DFT results

YHfCo4 [F-43m] was studied in r2SCAN, where its R(450 nm) equals 60 %, its R(550 nm) equals 61 %, its R(633 nm) equals 62 % and its R(650 nm) equals 61 %.
Within r2SCAN, intermetallic La₂NiPt₃Zn₄ [No. 115] is found to have a R(450 nm) of 50 %, a R(550 nm) of 52 %, a R(633 nm) of 60 % and a R(650 nm) of 61 %.
intermetallic CaPd₄Zn₂Al [No. 166] was studied in r2SCAN, where its R(450 nm) equals 49 %, its R(550 nm) equals 61 %, its R(633 nm) equals 66 % and its R(650 nm) equals 67 %.
Within r2SCAN, TaRhP (tantalum rhodium phosphide) [No. 62] is found to have a R(450 nm) of 49 %, a R(550 nm) of 51 %, a R(633 nm) of 53 % and a R(650 nm) of 53 %.
Within r2SCAN, Rh2PdGe2 [P4/mbm] is found to have a R(450 nm) of 39 %, a R(550 nm) of 42 %, a R(633 nm) of 49 % and a R(650 nm) of 52 %.
Within r2SCAN, intermetallic NiPd₄ [No. 139] is found to have a R(450 nm) of 66 %, a R(550 nm) of 69 %, a R(633 nm) of 73 % and a R(650 nm) of 73 %.
tricopper silicide [No. 12] was studied in r2SCAN, where its R(450 nm) equals 64 %, its R(550 nm) equals 63 %, its R(633 nm) equals 64 % and its R(650 nm) equals 64 %.
Within r2SCAN, intermetallic Dy₄CrGa₁₂ [No. 229] is found to have a R(450 nm) of 61 %, a R(550 nm) of 60 %, a R(633 nm) of 62 % and a R(650 nm) of 63 %.
Ca₃Ni₃Si₂ (calcium nickel silicide) [No. 62] was studied in r2SCAN, where its R(450 nm) equals 42 %, its R(550 nm) equals 53 %, its R(633 nm) equals 59 % and its R(650 nm) equals 59 %.
rock-salt tantalum nitride was studied in r2SCAN, where its R(450 nm) equals 91 %, its R(550 nm) equals 90 %, its R(633 nm) equals 93 % and its R(650 nm) equals 94 %.
intermetallic NiCuAu [No. 63] was studied in r2SCAN, where its R(450 nm) equals 58 %, its R(550 nm) equals 61 %, its R(633 nm) equals 62 % and its R(650 nm) equals 63 %.
Within r2SCAN, inverse perovskite InTb₃N is found to have a R(450 nm) of 52 %, a R(550 nm) of 58 %, a R(633 nm) of 59 % and a R(650 nm) of 58 %.
Rh5Sb [Cmmm] was studied in r2SCAN, where its R(450 nm) equals 64 %, its R(550 nm) equals 66 %, its R(633 nm) equals 69 % and its R(650 nm) equals 70 %.
intermetallic Mn₂NiPd₅ [No. 139] was studied in r2SCAN, where its R(450 nm) equals 62 %, its R(550 nm) equals 57 %, its R(633 nm) equals 53 % and its R(650 nm) equals 53 %.
Sr5Ag4In [P4/mmm] was studied in r2SCAN, where its R(450 nm) equals 50 %, its R(550 nm) equals 44 %, its R(633 nm) equals 44 % and its R(650 nm) equals 44 %.
Ca2Rh4PtB4 [Fmmm] was studied in r2SCAN, where its R(450 nm) equals 42 %, its R(550 nm) equals 52 %, its R(633 nm) equals 59 % and its R(650 nm) equals 60 %.